{"compound": "reaction Si3H8* → SiH3SiH2* + SiH3* on Si-terminated IrSi(011) (axes b < a < c) precovered with 7.6 Si per nm²", "system": "surface cell area 1.57 nm²", "method": "rev-vdW-DF2", "Si–Si distance at the transition state (breaking bond) [Å]": 2.49, "ν_imag of the transition state (magnitude, slab frozen) [cm-1]": 170, "q_Bader(ads) at the TS [e]": -0.03, "ZPE(TS) − ZPE(reactant state) [eV]": -0.04}